{"formula": "Zr3S4Te2", "sg": "P-3m1", "case": "-0.5% biaxial strain in the (0001) plane", "xc": "LDA", "cell volume per atom [Å3/atom]": 23}
{"formula": "CaMg3Bi2N6", "sg": "P1", "xc": "r²SCAN", "unit cell dimension a [angstrom]": 5.558, "cell length b [angstrom]": 6.159, "c [angstrom]": 6.174, "density [g cm⁻³]": 5.555, "average nearest-neighbour interatomic distance [angstrom]": 2.103, "avg. distance from Mg to its 4 NNs [angstrom]": 2.111}
{"formula": "Zn4HgS5", "sg": "R3m", "xc": "r²SCAN", "ΔEf [eV atom⁻¹]": -0.8}
{"formula": "RbK2NaI4", "sg": "P2/m", "xc": "LDA", "average electron effective mass [m_e]": 0.29}
{"formula": "Pb3CdSe2Te2", "sg": "R3m", "xc": "PET-MAD-S 1.6 (machine-learned potential)", "incompressibility [GPa]": 44}
{"formula": "In3Ga2As4Sb", "sg": "R3m", "case": "+2% biaxial strain in the (0001) plane", "xc": "HSE06", "cell volume per atom [Å3/atom]": 28}
{"formula": "LiAuSb2", "sg": "C2/m", "xc": "r²SCAN", "⟨dNN⟩ (Sb site, 6-fold coordination) [angstrom]": 2.848}
{"formula": "In4S2Te3Se", "sg": "P1", "xc": "HSE06", "cell volume per atom [Å3/atom]": 33}